Simulation summary

When LiBS2 (space group No. 160) (4 GPa) is calculated with DFT (PBE), the lattice constant a is 3.312 Å, the lattice constant c is 18.32 Å, the density is 2.343 g/cm³, the mean distance to the nearest neighbour is 1.953 Å, the shortest distance from B to its first shell of neighbours is 1.757 Å and the longest distance from B to its first shell of neighbours is 1.757 Å.
We ran PBE+D4 on ordered AlP0.5As0.5 (space group No. 156) and found that its lowest optical phonon at the zone centre (negative if imaginary) is 85.70 cm⁻¹.
We ran DFT (r2SCAN) on SiO2 (space group No. 46) (remark: doubtful) and found that its hole mass (harmonic mean over directions) is 3.781 m_e.
When InBiO2 (space group P4mm) is calculated with DFT (PBE), the lowest optical phonon at the zone centre (negative if imaginary) is 86.08 cm⁻¹.
When MnNi2 (space group No. 139) is calculated with MEAM (force field) (remark: not the ground state), the shear modulus (Hill average) is 69.28 GPa, the Young's modulus (Hill average) is 182.7 GPa, the elastic constant C11 is 282.6 GPa, the elastic constant C12 is 81.10 GPa, the elastic constant C13 is 138.5 GPa and the elastic constant C33 is 225.0 GPa.
We ran DFT (PBE) on half-Heusler MnPtSn (space group F-43m) (at 3 GPa) and found that its magnetic moment is 1.19 μB/atom. Experimentally, MnPtSn (C1b, F-43m) at ambient pressure has a saturation moment per atom of 1.14 μB.
When Li4TeSeO8 (space group No. 38) ((001) in-plane biaxial strain of +3%) is calculated with SCAN (remark: doubtful), the hole mass (harmonic mean over directions) is 3.092 m_e.
We ran DFT (PBE) on Na2Li2TeSe (space group R3m) and found that its bulk modulus is 25 GPa.
We ran DFT (PBEsol) on Ba2PbSnO6 (space group P4/mmm) (remark: doubtful) and found that its density of states within about 0.2 eV of the Fermi level is 0.048 states/eV per atom.
We ran PET-OMat-S (machine-learned potential) on La2AuCoSb4 (space group No. 115) (remark: without LO-TO splitting) and found that its highest zone-center phonon is 160 cm-1.
When GaInNAs (space group No. 160) (3 GPa) is calculated with rVV10, the lattice constant a is 3.129 Å, the lattice constant c is 25.91 Å, the density is 6.202 g/cm³, the mean distance to the nearest neighbour is 2.165 Å, the shortest distance from Ga to its first shell of neighbours is 1.929 Å and the longest distance from Ga to its first shell of neighbours is 1.929 Å.
When AsB3O6 (space group No. 5) is calculated with DFT (PBEsol), the hole mass (harmonic mean over directions) is 3.175 m_e.
When TiBiSc2O6 (space group No. 146) is calculated with DFT (PBE) (remark: doubtful: it includes the strain energy of another functional's geometry), the formation energy is -2.71 eV/atom.
When InNO4 (space group P3221) (-2% uniaxial strain along [11-20]) is calculated with DFT (PBE) (remark: doubtful), the hole mass (harmonic mean over directions) is 7.090 m_e.
We ran GW (G0W0@PBE) on BeZnSeTe (space group No. 25) ((100) in-plane biaxial strain of +3.6%) and found that its calculated smallest direct gap is 1.984 eV.
We ran PET-OMat-S+D3(BJ) (machine-learned potential) on Y2InN3 (space group No. 164) (remark: without LO-TO splitting) and found that its highest zone-center phonon is 561 cm-1.
We ran DFT (PBEsol) on tetragonal ZrO2 (7.5 GPa) and found that its calculated band gap is 3.95 eV. In the lab, ZrO2 (tetragonal, P42/nmc) at ambient pressure shows a band gap of 5.8 eV.
We ran DFT (PBEsol) on AuCoSn2 (space group No. 156) ((0001) in-plane biaxial strain of +1%) and found that its calculated band gap is 0.00 eV.
When SnPtS4 (space group P2/m) is calculated with PBE+D3(BJ), the volume is 20.0 Å³/atom.
When TiSi2O6 (space group No. 21) is calculated with AM05, the calculated band gap is 4.04 eV.
We ran DFT (PBEsol) on MgBr2 (space group No. 136) and found that its volume is 26.3 Å³/atom.
We ran GFN1-xTB (tight binding) on a two-dimensional structure of PtSe2 (biaxial strain ε∥ = +1.5%) (remark: without LO-TO splitting) and found that its highest zone-center phonon is 215 cm-1.
When Na3As (space group No. 225) ([110] axis strained by -1.5%, remaining dimensions unchanged) is calculated with GW (G0W0@PBE), the calculated smallest direct gap is 0.760 eV.
When Sr3Hf2ZrO9 (space group No. 123) ((001) in-plane biaxial strain of -1.5%) is calculated with DFT (PBEsol), the electron effective mass is 0.48 m_e.
We ran vdW-DF-cx on Ru2AuGa (space group No. 123) and found that its density of states within about 0.2 eV of the Fermi level is 1.227 states/eV per atom and its mean Fermi velocity is 3.263 10⁵ m/s.
When TaW2Mo3C6 (space group No. 156) ((0001) in-plane biaxial strain of +0.75%) is calculated with PET-MAD-S 1.6 (machine-learned potential), the energy relative to the unstrained cell is 2.491 meV/atom and the mean in-plane stress, positive in tension is 4.960 GPa.
We ran PET-OMAD-S (machine-learned potential) on Na2Ca3Te4 (space group No. 215) and found that its shear modulus (Hill average) is 4.66 GPa, its Young's modulus (Hill average) is 12.88 GPa, its elastic constant C11 is 26.04 GPa, its elastic constant C12 is 14.43 GPa and its elastic constant C44 is 4.02 GPa.
When ordered In0.25Ga0.5Al0.25Sb (space group No. 8) is calculated with DFT (PBEsol), the formation energy is -0.08 eV/atom.
We ran DFT (PBEsol) on ordered Cd0.5Zn0.5Te (space group No. 156) (remark: without LO-TO splitting) and found that its highest zone-center phonon is 173 cm-1.
We ran PET-OMAD-S+D3(BJ) (machine-learned potential) on In4Al2B2Sb3As5 (space group Amm2) and found that its formation energy is 0.07 eV/atom.
When ordered Hg0.5Cd0.5Se0.5Te0.5 (space group No. 25) ((010) in-plane biaxial strain of -3%) is calculated with DFT (PBEsol), the energy relative to the unstrained cell is 12.32 meV/atom and the mean in-plane stress, positive in tension is -2.044 GPa.
When LiMnPO4 (space group No. 62) is calculated with DFT (PBE) (remark: not the ground state), the formation energy is -2.16 eV/atom.